At the PBEsol level, Cl substituting for Co at the coincidence interface of B20 CoSi(001) with bcc Ta(110) (one solute atom per 1.15 nm², matched at 6:15 surface cells, rotated by 1°, Ta strained by 2.7% and -3.2%) (remark: not checked against measurements; an idealized interface, with no sites tried inside the Ta; the interface was relaxed in a higher electronic state; the solute relaxes over 1 Å off that site) shows a segregation energy from a substitutional site in bulk CoSi (negative if bound) (most stable site) of -3.98 eV. At the RPBE level, Ru on the Co site at the coincidence interface between B20 CoSi(001) and Ti-terminated TiN(111) (area per solute 1.15 nm², supercell with 6:15 surface cells, rotation angle 0°, in-plane strains in TiN of 1.5% and -2.4%) (remark: not checked against measurements; an idealized interface, with no sites tried inside the TiN; the interface was relaxed in a higher electronic state) shows a segregation energy from a substitutional site in bulk CoSi (negative if bound) (most stable site) of -0.69 eV. At the r²SCAN level, Si in place of Co at the CoSi(001) (B20)/TaN(0001) (WC-type, Ta-terminated) coincidence interface (most open Co site occupied by an antisite, 1 antisite/1.54 nm², supercell of 8:21 surface cells, relative rotation 0°, strain in TaN -0.5% and -1.5%) (remark: not checked against measurements; an idealized interface, with no sites tried inside the TaN; r2SCAN probably overstates its magnetism; the host has moments that may be an artifact; the interface was relaxed in a higher electronic state) shows a segregation energy from a substitutional site in bulk CoSi (negative if bound) of -1.10 eV.